Simulation summary

When BaPbTi2O6 (space group P4/mmm) ((001) in-plane biaxial strain of -1.5%) is calculated with SevenNet-0 (machine-learned potential), the E_strained − E_unstrained is 5.656 meV per atom and the average of the two in-plane principal stresses (tension taken as positive) is -4.831 GPa.
We ran GGA-PBE on a two-dimensional structure of GeS (germanium monosulfide) (uniaxial strain of +0.75% parallel to the shortest primitive vector) and found that its E_strained − E_unstrained is 0.095 meV per atom and its uniaxial membrane stress (negative in compression) is 0.123 N/m.
We ran MACE-MPA-0+D3(BJ) (machine-learned potential) on W3MoSe6Te2 (space group P3m1) (+1.5% biaxial strain in the (0001) plane) and found that its E_strained − E_unstrained is 5.130 meV per atom and its average of the two in-plane principal stresses (tension taken as positive) is 2.523 GPa.
We ran r²SCAN on Pb2SnSeTe2 (space group Cm) (-1.5% biaxial strain in the (100) plane) and found that its E_strained − E_unstrained is 2.319 meV per atom and its average of the two in-plane principal stresses (tension taken as positive) is -0.770 GPa.
When MgZnO2 (space group R3m) ((0001) in-plane biaxial strain of +1.6%) is calculated with PET-MAD-S 1.6 (machine-learned potential), the E_strained − E_unstrained is 5.149 meV per atom and the average of the two in-plane principal stresses (tension taken as positive) is 4.200 GPa.
We ran GGA-PBEsol on SrPbTi2O6 (space group Fm-3m) (+2% biaxial strain in the (001) plane, other dimensions held) and found that its E_strained − E_unstrained is 11.82 meV per atom and its average of the two in-plane principal stresses (tension taken as positive) is 7.963 GPa.
We ran MACE-MPA-0 (machine-learned potential) on zinc-blende SiGe (shear strain of +1.8% between the [110] and [001] directions) and found that its E_strained − E_unstrained is 1.191 meV per atom and its τ is 0.982 GPa.
When C (carbon) (space group R-3m) ((0001) in-plane biaxial strain of +1%) is calculated with GFN1-xTB (tight binding), the E_strained − E_unstrained is 7.784 meV per atom and the average of the two in-plane principal stresses (tension taken as positive) is 14.15 GPa.
We ran GGA-PBEsol on GaAlP2 (space group P3m1) (-1% uniaxial deformation along [1-100]) and found that its E_strained − E_unstrained is 0.840 meV per atom and its σ (uniaxial, tension positive) is -1.315 GPa.
When SnSb2Se2Te2 (space group R3m) (+2% uniaxial strain along [1-100]) is calculated with rev-vdW-DF2, the E_strained − E_unstrained is 1.827 meV per atom and the σ (uniaxial, tension positive) is 0.993 GPa.
When Al2NP (space group P3m1) ((0001) in-plane biaxial strain of -1%) is calculated with PBEsol+D3(BJ), the E_strained − E_unstrained is 2.248 meV per atom and the average of the two in-plane principal stresses (tension taken as positive) is -2.465 GPa.
We ran MACE-MPA-0 (machine-learned potential) on Ge5Si9 (space group R3m) (biaxially strained by +3% in the (10-10) plane, cell otherwise fixed) and found that its E_strained − E_unstrained is 21.61 meV per atom and its average of the two in-plane principal stresses (tension taken as positive) is 5.037 GPa.
When CaAgCoAs2 (space group I-4m2) (-1.5% biaxial strain in the (110) plane) is calculated with PET-OMat-S (machine-learned potential) (remark: not the ground state), the E_strained − E_unstrained is 2.198 meV per atom and the average of the two in-plane principal stresses (tension taken as positive) is -1.207 GPa.
We ran PET-OMat-S (machine-learned potential) on ZrTi7N8 (space group C2/m) ((001) in-plane biaxial strain of +0.5%) and found that its E_strained − E_unstrained is 0.697 meV per atom and its average of the two in-plane principal stresses (tension taken as positive) is 2.258 GPa.
We ran GGA-PBEsol on Sc3InN4 (space group R-3m) (-4.5% uniaxial deformation along [0001]) and found that its E_strained − E_unstrained is 26.36 meV per atom and its σ (uniaxial, tension positive) is -15.74 GPa.
When α-PbO2-type titanium dioxide (-0.8% uniaxial deformation along [001]) is calculated with MACE-MPA-0 (machine-learned potential), the E_strained − E_unstrained is 0.508 meV per atom and the σ (uniaxial, tension positive) is -1.926 GPa.
When WMo3S8 (space group P-6m2) ((0001) in-plane biaxial strain of -2.4%) is calculated with optB88-vdW (remark: doubtful: it includes the strain energy of another functional's geometry), the E_strained − E_unstrained is 8.655 meV per atom.
When CdHgTe2 (space group P3m1) ((0001) in-plane biaxial strain of +2%) is calculated with TPSS, the E_strained − E_unstrained is 5.677 meV per atom and the average of the two in-plane principal stresses (tension taken as positive) is 1.228 GPa.
When Al2AsSb (space group R3m) (+1.5% shear strain between [1-100] and [0001]) is calculated with PET-OMat-S+D3(BJ) (machine-learned potential), the E_strained − E_unstrained is 0.496 meV per atom and the τ is 0.413 GPa.
We ran GFN1-xTB (tight binding) on zinc-blende gallium nitride (space group F-43m) (biaxially strained by +2.4% in the (110) plane, cell otherwise fixed) and found that its E_strained − E_unstrained is 10.32 meV per atom and its average of the two in-plane principal stresses (tension taken as positive) is 4.993 GPa.
We ran PBE+D3(BJ) on NbWS3Te (space group P3m1) (biaxially strained by -3% in the (0001) plane, cell otherwise fixed) (remark: doubtful) and found that its E_strained − E_unstrained is 20.86 meV per atom.
When La3Re2O10 (space group C2/m) ((001) in-plane biaxial strain of -1.5%) is calculated with SevenNet-l3i5 (machine-learned potential), the E_strained − E_unstrained is 2.900 meV per atom and the average of the two in-plane principal stresses (tension taken as positive) is -2.280 GPa.
When SbSBr (antimony sulfobromide) (space group Pnma) ((010) in-plane biaxial strain of +1%) is calculated with PET-OMAD-S+D3(BJ) (machine-learned potential), the E_strained − E_unstrained is 0.810 meV per atom and the average of the two in-plane principal stresses (tension taken as positive) is 0.527 GPa.
When GaAlAsSb (space group R3m) (+1% uniaxial deformation along [0001]) is calculated with PET-OMat-S (machine-learned potential), the E_strained − E_unstrained is 0.860 meV per atom and the σ (uniaxial, tension positive) is 1.007 GPa.
We ran SevenNet-0 (machine-learned potential) on HfSnSi2O8 (space group I-4m2) (shear strain of +1.5% between the [100] and [001] directions) and found that its E_strained − E_unstrained is 0.650 meV per atom and its τ is 1.253 GPa.
We ran PET-OMat-S+D3(BJ) (machine-learned potential) on ZnTiWO6 (space group Cm) (+2% strain along the [100] axis, no transverse cell relaxation) and found that its E_strained − E_unstrained is 2.834 meV per atom and its σ (uniaxial, tension positive) is 3.715 GPa.
When In2PO5 (space group P-1) (biaxially strained by -1.5% in the (001) plane, cell otherwise fixed) is calculated with GGA-PBEsol, the E_strained − E_unstrained is 5.187 meV per atom and the average of the two in-plane principal stresses (tension taken as positive) is -4.032 GPa.
When Mo6PtAl (space group Pm-3) (-2% uniaxial deformation along [001]) is calculated with SevenNet-0 (machine-learned potential), the E_strained − E_unstrained is 8.572 meV per atom and the σ (uniaxial, tension positive) is -8.524 GPa.
When R8 germanium ((0001) in-plane biaxial strain of +2.4%) is calculated with MACE-MPA-0 (machine-learned potential), the E_strained − E_unstrained is 7.070 meV per atom and the average of the two in-plane principal stresses (tension taken as positive) is 2.134 GPa.
We ran SevenNet-0 (machine-learned potential) on ScCu2InO4 (space group P2/m) ((001) in-plane biaxial strain of +1%) and found that its E_strained − E_unstrained is 1.613 meV per atom and its average of the two in-plane principal stresses (tension taken as positive) is 1.873 GPa.
We ran PET-OMAD-S (machine-learned potential) on Si4C3Ge (space group Cm) (+2% strain along the [001] axis, no transverse cell relaxation) and found that its E_strained − E_unstrained is 4.985 meV per atom and its σ (uniaxial, tension positive) is 6.229 GPa.
We ran PET-OMAD-S+D3(BJ) (machine-learned potential) on Pb2AlTaO6 (space group P4/mmm) (biaxially strained by +1% in the (001) plane, cell otherwise fixed) and found that its E_strained − E_unstrained is 3.357 meV per atom and its average of the two in-plane principal stresses (tension taken as positive) is 4.400 GPa.